{"formula": "Sr2PtZn", "sg": "Amm2, no. 38", "xc": "MS-B86bl", "energy of formation [eV/atom]": -0.51}